Simulation summary

[r2SCAN+U] Ni2Ge3O8 [C2/m], (001) facet, outermost layer a half layer of Ge, subsurface O: empty surface states below conduction bottom = 0.15 eV, tensile surface stress averaged over directions = -4.9 N/m
[r2SCAN+rVV10] YbCs2Cl4 [I4/mmm], (110) facet, outermost layer a half layer of Cl, subsurface Cs2YbCl2: empty surface states below conduction bottom = 0.82 eV, tensile surface stress averaged over directions = 0.0 N/m
[r2SCAN] SnB2S4 [P2_1/c], (110) facet, outermost layer SnB, subsurface SnS: empty surface states below conduction bottom = 0.15 eV, tensile surface stress averaged over directions = 0.5 N/m
[r2SCAN] PtY2BaO5 [P4/mbm], (101) facet, outermost layer Y, subsurface O: empty surface states below conduction bottom = 1.81 eV, tensile surface stress averaged over directions = 1.0 N/m
[r2SCAN] Na3Ca3AlP4 [P63mc], (11-20) surface, ending in Na (out of NaCaP) over CaP (out of NaCaP) and NaCaAlP2: empty surface states below conduction bottom = 0.23 eV, tensile surface stress averaged over directions = 0.0 N/m
[r2SCAN] sillimanite-type lithium zinc fluorosulphate, (001) facet, outermost layer 2 O, subsurface Zn: empty surface states below conduction bottom = 0.27 eV, tensile surface stress averaged over directions = 1.3 N/m
[r2SCAN] trithorium tetranitride [R-3m], (10-11) facet, outermost layer N, subsurface Th: empty surface states below conduction bottom = 1.39 eV, tensile surface stress averaged over directions = -1.3 N/m
[r2SCAN+rVV10] SnTiS3 [Pnma], (101) facet, outermost layer Sn, subsurface S and S: empty surface states below conduction bottom = 0.13 eV, tensile surface stress averaged over directions = 0.1 N/m
[r2SCAN] silver(I) sulfite [P2_1/c], (010) facet, outermost layer Ag, subsurface Ag and O: empty surface states below conduction bottom = 0.16 eV, tensile surface stress averaged over directions = -0.8 N/m
[r2SCAN+U] alpha-manganous sulfate, (001) facet, outermost layer a half layer of Mn, subsurface O: empty surface states below conduction bottom = 1.38 eV, tensile surface stress averaged over directions = -0.3 N/m
[r2SCAN] Mg5Se4S [Immm], (105) surface, ending in Mg5Se4S over Mg5Se4S: empty surface states below conduction bottom = 0.12 eV, tensile surface stress averaged over directions = 1.5 N/m
[r2SCAN+U] vanadium(II) oxide [Pmmn], (121) facet, outermost layer VO, subsurface VO: empty surface states below conduction bottom = 1.66 eV, tensile surface stress averaged over directions = 1.9 N/m
[r2SCAN+rVV10] C6H8MnO4 [C2/c], (11-1) facet, outermost layer H, subsurface H and MnHO: empty surface states below conduction bottom = 0.11 eV, tensile surface stress averaged over directions = 0.0 N/m
[r2SCAN] B2AsP [I-42d], (001) facet, outermost layer a half layer of B, subsurface AsP: empty surface states below conduction bottom = 0.73 eV, tensile surface stress averaged over directions = 2.2 N/m
[r2SCAN] Al2Sr3N4 [Pnna], (001) facet, outermost layer 2 Sr, subsurface Sr: empty surface states below conduction bottom = 1.17 eV, tensile surface stress averaged over directions = 0.8 N/m
[r2SCAN] NbNaN2 [R-3m], (0001) facet, outermost layer a half layer of Na, subsurface N (remark: The ionisation energy lies outside the usual range, so it may be wrong): empty surface states below conduction bottom = 1.00 eV, tensile surface stress averaged over directions = -1.9 N/m